First-principles data

Compound & Space group & System & Theory & Remark & (4+/3+) transition level above the valence band [eV] & (4+/3+) transition level below the conduction band [eV] \\
\hline
HfO2 & Pca21 & C on O's site, on the O site with 4 Hf neighbours at a mean 2.18 Å, net spin 0 μB at charge +4 and 1 μB at charge +3, in a metastable form at charge +3 & DD-r2SCAN & it has rearranged away from the named sites & 4.82 & 2.06 \\